Simulation summary

## HfTi5N6 (space group C2/m)
LDA results
density of states within about 0.4 eV of the Fermi energy: 0.393 states/eV per atom

## orthorhombic Co3Pd (space group Pmm2), Cu_Co center (site 3 of 3), 16.7% Cu
LDA results
density of states within about 0.4 eV of the Fermi energy: 1.048 states/eV per atom
spin polarization near E_F: -59.38 %
net spin magnetic moment per cell: 8.724 Bohr magnetons
largest atomic spin magnetic moment: 1.701 Bohr magnetons

## HfTi3N2 (space group Pmn21)
r2SCAN results
density of states within about 0.4 eV of the Fermi energy: 0.465 states/eV per atom

## hexagonal Hf4Sn3 (space group P6/mmm)
SCAN results
density of states within about 0.4 eV of the Fermi energy: 0.572 states/eV per atom

## 1T-PtSe2 (space group P-3m1), neutral Li interstitial, under +2.4% of biaxial strain in the (0001) plane, 27-atom cell
optB88-vdW results
density of states within about 0.4 eV of the Fermi energy: 0.298 states/eV per atom

## tetragonal AgOPTh (space group P4/nmm), V_Th^× center, 32-atom cell
r²SCAN+SOC results
density of states within about 0.4 eV of the Fermi energy: 0.351 states/eV per atom

## Pt2Si3 (space group P63/mmc), Zn substituting for Pt, 1 in 12
r2SCAN results
density of states within about 0.4 eV of the Fermi energy: 0.259 states/eV per atom

## Li2Fe2PAs (space group P4mm)
PBEsol results
density of states within about 0.4 eV of the Fermi energy: 0.555 states/eV per atom
spin polarization near E_F: -12.50 %
largest atomic spin magnetic moment: 0.129 Bohr magnetons